Q: What does rVV10 give for In4Se3S (R3m) (+0.5% uniaxial strain along [11-20]) (remark: without LO-TO splitting)?
A: The top optical phonon is 245 cm-1.

Task: estimate the PBEsol result for hexagonal LaZn₂Ga₃ (P6/mmm) (remark: without LO-TO splitting).
Answer: top optical phonon 228 cm-1

Task: estimate the PET-MAD-S 1.6 (machine-learned potential) result for cubic TiTaWCu (F-43m) (remark: without LO-TO splitting).
Answer: top optical phonon 246 cm-1

Task: estimate the HSE06 result for orthorhombic WO₃ (Pbcn) (+1% strain along the [100] axis, no transverse cell relaxation) (remark: without LO-TO splitting).
Answer: top optical phonon 1106 cm-1